First-principles data

[HSE06] ZnCd3STe3 in Cm, No. 8: calculated band gap = 1.59 eV